Simulation summary

compound, space group, functional, theoretical energy band gap [eV]
Ag2TlKI4, "I222, #23", HSE, 2.76